Simulation summary

underdense amorphous InGaZnO4 of density 4.75 g/cm³, Zn atom (bonded to 4 O; 3.42 Å from the defect) at interstitial H (charge +1; as a hydroxyl; nearest metals Ga at 2.6 Å, In at 2.8 Å, Ga at 2.9 Å, Zn at 3.0 Å and Zn at 3.4 Å) by LAK on r²SCAN geometries (remark: such values missed their lab check; a learned potential made the glass; the sign means little, as η is near 1) -> quadrupole coupling C_Q of ⁶⁷Zn 7.8 MHz